DFT results

formula, symmetry, method, remark, total magnetic moment per atom [Bohr magnetons per atom]
perovskite KTO, -, HSE06+D3, -, 0.00
tetragonal LaCo2Ge2, I4/mmm, r²SCAN, -, 0.00
cubic ScZrTc2, Fm-3m, r²SCAN, -, 0.00
TiFeP, Pnma, r²SCAN, -, 0.00
cubic tin tungstate (SnWO4), P2_13, r2SCAN+rVV10, -, 0.00
monoclinic Ga2IBr4Cl3, P2, rev-vdW-DF2, -, 0.00
cubic NaPtSb, F-43m, PBEsol, -, 0.00
rhombohedral gallium(III) selenide (Ga2Se3), R3m, r²SCAN, -, 0.00
CaGaBr3, R3c, optB86b-vdW, -, 0.00
trigonal BaSnSb2Te5, P3m1, HSE06+D3, -, 0.00
tetragonal Ba2BiScO5, I4mm, r²SCAN, -, 0.00
cubic K2NaInF6, Fm-3m, HSE06, -, 0.00
orthorhombic lanthanum oxycarbonate (La2O2(CO3)), Cmcm, r²SCAN, -, 0.00
hexagonal NbCoP2, P-6m2, r²SCAN, -, 0.00
monoclinic LaMgAsI2, P2/m, r2SCAN+rVV10, -, 0.00
rhombohedral AlB3, R-3m, r²SCAN, -, 0.00
monoclinic NbOCl3·H2O, P2_1/m, r²SCAN, -, 0.00
AgTaS2, R3m, r²SCAN, -, 0.00
trigonal LiYMgSb2, P3m1, r²SCAN, -, 0.00
Ta2NbN3S3, P-1, r²SCAN, -, 0.00
orthorhombic ScTeCl, Pmmn, r2SCAN+D4, -, 0.00
orthorhombic stannous fluoride (SnF2), Pbcn, r2SCAN+rVV10, -, 0.00
MgNb2O4, C2/m, r²SCAN, -, 0.00
monoclinic uranyl selenite (UO2(SeO3)), P2_1/m, r2SCAN+rVV10, -, 0.00
BaCuGeF, P4/nmm, PBEsol, -, 0.00
orthorhombic Sc2Mo3Ge4, Pnma, r²SCAN, -, 0.00
cubic MgIr2Si, Fm-3m, PBEsol, -, 0.00
LiNiSb, R-3m, PBEsol, -, 0.00
orthorhombic KNb2S4, Pmm2, r²SCAN, the magnetic order is undecided, 0.01
rhombohedral Sc2Se2S, R-3m, r2SCAN+rVV10, -, 0.00
orthorhombic Au2SnBr6, Fddd, r2SCAN+rVV10, -, 0.00
orthorhombic BeIn2F4, Pnma, r²SCAN, -, 0.00